[DFT-PBEsol] rhombohedral BAlNP (No. 160), (11-20) slab, film thickness 9.5 Å: surface energy per unit area = 1.63 J/m^2
[CHGNet 0.3.0 (machine-learned potential)] cubic manganese (Mn) (No. 213), (001) slab, film thickness 5.9 Å: surface energy per unit area = 2.16 J/m^2
[EAM (force field)] Pd (Fm-3m), (110) surface, 9.6 Å film: surface energy per unit area = 1.48 J/m^2 [lab value: Pd (fcc, Fm-3m): mean surface energy = 2.1 J/m²]
[PW91] trigonal Si₅C (No. 156), (11-20) slab, film thickness 3.6 Å (remark: doubtful: it includes the strain energy of another functional's geometry): surface energy per unit area = 0.68 J/m^2
[rigid-ion Morse (force field)] zinc-blende magnesium oxide, (110) slab, film thickness 11.4 Å: surface energy per unit area = 1.28 J/m^2 [lab value: MgO (Fm-3m): mean surface energy = 1 J/m² (298 K, in vacuum)]
[RPBE] ferroelectric lithium tantalate, (11-20) slab, film thickness 10.3 Å (remark: doubtful: it includes the strain energy of another functional's geometry): surface energy per unit area = 1.00 J/m^2
[DFT-PBE] trigonal Ga₃Pt₂ (No. 164), (0001) slab, film thickness 20.9 Å (remark: doubtful: it includes the strain energy of another functional's geometry): surface energy per unit area = 0.93 J/m^2
[DFT-PBE] stishovite (SiO2) (P42/mnm), (100) surface, 6.3 Å film (remark: doubtful: it includes the strain energy of another functional's geometry): surface energy per unit area = 0.97 J/m^2 [lab value: SiO2 (amorphous): mean surface energy = 0.27 J/m² (surface enthalpy)]
[RPBE] PdSe2 (Pa-3), (001) surface, 12.5 Å film (remark: doubtful: it includes the strain energy of another functional's geometry): surface energy per unit area = 0.01 J/m^2
[PET-MAD-S 1.6 (machine-learned potential)] gamma titanium aluminide, (101) slab, film thickness 4.6 Å: surface energy per unit area = 1.87 J/m^2
[PET-MAD-S 1.6 (machine-learned potential)] orthorhombic OsB2 (Pmmn), (100) surface, 8.6 Å film: surface energy per unit area = 2.71 J/m^2
[DFT-PBE] orthorhombic NbTiO₄ (No. 65), (100) slab, film thickness 6.6 Å (remark: doubtful: it includes the strain energy of another functional's geometry): surface energy per unit area = 0.39 J/m^2
[PET-OMat-S (machine-learned potential)] thortveitite-type magnesium pyroarsenate, (110) slab, film thickness 15.3 Å: surface energy per unit area = 0.48 J/m^2
[DFT-PBEsol] TiTaAl2 (Pmmm), (110) surface, 9.3 Å film: surface energy per unit area = 2.01 J/m^2
[PET-MAD-S 1.6 (machine-learned potential)] β-molybdenum disilicide, (0001) slab, film thickness 6.6 Å: surface energy per unit area = 2.02 J/m^2
[DFT-PBE] trigonal AlIn₂P₃ (No. 164), (10-10) slab, film thickness 6.6 Å: surface energy per unit area = 0.36 J/m^2
[PET-OMat-S (machine-learned potential)] hexagonal close-packed nickel, (10-10) slab, film thickness 8.6 Å: surface energy per unit area = 2.05 J/m^2 [lab value: Ni (Fm-3m): mean surface energy = 2.3 J/m²]
[DFT-PBE] rhombohedral ordered Sc₀.₅Al₀.₅N (No. 166), (10-10) slab, film thickness 3.5 Å (remark: doubtful: it includes the strain energy of another functional's geometry): surface energy per unit area = 2.26 J/m^2
[DFT-PBEsol] NiAs-type manganese antimonide, (10-10) slab, film thickness 10.6 Å (remark: doubtful: it includes the strain energy of another functional's geometry): surface energy per unit area = 1.06 J/m^2
[WC] cubic Ga₃Ti (No. 221), (111) slab, film thickness 9.1 Å (remark: doubtful: it includes the strain energy of another functional's geometry): surface energy per unit area = 0.61 J/m^2
[DFT-PBEsol] orthorhombic Al₂Ga₃AsSb₄ (No. 44), (100) slab, film thickness 8.6 Å: surface energy per unit area = 0.59 J/m^2
[revPBE] Zn4S3Se (P3m1), (11-20) surface, 9.6 Å film (remark: doubtful: it includes the strain energy of another functional's geometry): surface energy per unit area = 0.33 J/m^2
[vdW-DF-C09] C54 TiSi2 (Fddd), (010) surface, 10.2 Å film (remark: doubtful: it includes the strain energy of another functional's geometry): surface energy per unit area = 2.44 J/m^2
[DFT (LDA)] orthorhombic nickel monosilicide (No. 62), (001) slab, film thickness 8.4 Å (remark: doubtful: it includes the strain energy of another functional's geometry): surface energy per unit area = 2.22 J/m^2